DFT results

r2SCAN meta-GGA predicts that BaUTeO6 (space group P-31c) has a volume per atom of 18 Å³ per atom.
r2SCAN+rVV10 gives recoil-free γ-ray resonance absorption by antimony-121 in MgTlSbI₆ (space group P312, #149) a Sb Mössbauer isomer shift with respect to InSb of -8.51 mm/s, an electric quadrupole interaction parameter eQV_zz for antimony of 0.14 mm/s, a main component V_zz of the EFG tensor at Sb of -0.32 ×10²¹ V/m² and an EFG asymmetry parameter η at the Sb site of 0.00.
HSE06 hybrid DFT predicts that KSrFeAmO6 (space group F-43m) has a max. abs. magnetic moment per Fe atom (within atomic spheres) of 3.84 Bohr magnetons, a max. abs. magnetic moment per Am atom (within atomic spheres) of 3.66 Bohr magnetons and a max. abs. magnetic moment per O atom (within atomic spheres) of 0.12 Bohr magnetons.
r2SCAN shifted to the HSE06 gap gives CuLaO₃ (space group P2₁/c, #14) a refractive index n for 589 nm light polarised at 6° to the c axis of 2.16, a refractive index at 589 nm for light polarized along b of 2.44 and an index of refraction at 589 nm approximately perpendicular to the bc-plane of 2.64.
r2SCAN+rVV10 gives TlYSeS (space group P-6m2) a conduction-band effective mass of 0.69 m₀.
r2SCAN meta-GGA predicts that Bi₂Pd₈P (space group Immm, #71) has a real part of the dielectric function at 633 nm of -4.7 and an absorptive part ε_2 of the complex permittivity for 633 nm light of 19.
HSE06 hybrid DFT predicts that Cu4I2BrCl (space group I-42m) has a computed smallest direct band-gap energy E_g,dir of 2.33 eV, a bandgap calculated with spin–orbit coupling (SOC) of 2.18 eV and a computed E_g^dir (with SOC) of 2.18 eV.
r2SCAN meta-GGA gives MgZr3O (space group Cmcm) a density of states at the Fermi level of 0.56 per eV per atom.
r2SCAN shifted to the HSE06 gap gives Cs₂FeCrC₆N₆ (space group Fm3̄m, #225) a refractive index extrapolated to infinite wavelength of 2.01, a high-frequency dielectric constant of 4.03, a refractive index at 589 nm of 1.68, a direct-transition absorption onset at α = 1 × 10⁴ cm⁻¹ of 1.86 eV, a computed absorption onset energy minus bandgap of 0.10 eV and a direct-transition absorption onset at α = 10 × 10⁴ cm⁻¹ of 1.87 eV.
HSE06 hybrid DFT gives CdYCsCl₆ (space group P312, #149) a computed band-gap energy of 5.7 eV.
r2SCAN+U gives Rb2KUO4 (space group C2/m) a mean Rb Bader volume of 24.8 Å³, a mean K Bader volume of 18.4 Å³, a mean U Bader volume of 16.3 Å³ and a mean O Bader volume of 16.1 Å³.
r2SCAN meta-GGA gives AlPt₇Sr₂P₃ (space group I4̄m2, #119) a magnitude of the Al quadrupole coupling constant of 0.900 MHz and a highest-frequency Al NQR line of 0.270 MHz.